DFT (LDA) gives ordered Ca0.25Ba0.75O2 (R-3) a volume per atom of 16.1 A^3/atom.
DFT (PBEsol) predicts that PbSiCSn (Cm) (at a pressure of 0.5 GPa) (remark: doubtful: the cells may differ in a second way, such as a distortion that only some of them made, so their differences needn't come from the stated change) has a volume per atom of 20.2 A^3/atom.
GFN1-xTB (tight binding) predicts that ordered Si1.5Ge0.5C (Cm) has a volume per atom of 14.5 A^3/atom.
vdW-DF2 predicts that NbHfSrBaO6 (Pmmm) has a volume per atom of 14.9 A^3/atom.
DFT (PBEsol) predicts that Ge2ZrTiO6 (Pmm2) has a volume per atom of 13.0 A^3/atom.
SevenNet-0 (machine-learned potential) predicts that ordered Hf1.5Zr0.5CN (I4/mmm) (biaxial ε∥ = -2.25%, (001) plane) has a volume per atom of 11.9 A^3/atom.
PET-MAD-S 1.6 (machine-learned potential) predicts that GaPb (I-4m2) has a volume per atom of 26.0 A^3/atom.
SevenNet-0 (machine-learned potential) predicts that CrVO3 (R3) has a volume per atom of 10.5 A^3/atom.